r2SCAN run on Co2CuPtNi2Si6 [Pm], 1 + 1 superlattice finished: mean bond length at the Pt site for 10-fold coordination = 2.591 Å, mean bond length at the Cu site for 10-fold coordination = 2.568 Å
r2SCAN run on Ta2Nb2FePt [Cmmm], 2 + 2 superlattice finished: mean bond length at the Pt site for 10-fold coordination = 2.692 Å